Calculated properties

Task: estimate the DFT (LDA) result for Si2GeN4 (010) [P2_1/m, no. 11] (7.4 Å thick film).
Answer: valence band maximum below the vacuum level 6.12 eV